DFT results

According to r²SCAN, an ordered alloy with Sn on 1 of 8 Al sites in AlN (space group P63mc) (wurtzite structure, neutral Al7SnN8 cell of symmetry P3m1, in tension along [0001], other stresses relaxed) (remark: run without spin, though a magnetic state lies lower at the highest stress) has a separation of the aluminum–nitrogen neighbours most extended by the load at 11.2% applied tensile strain of 2.300 Å, a separation of the aluminum–nitrogen neighbours most extended by the load at 11.9% applied tensile strain of 2.359 Å and a separation of the aluminum–nitrogen neighbours most extended by the load at 12.5% applied tensile strain of 2.502 Å.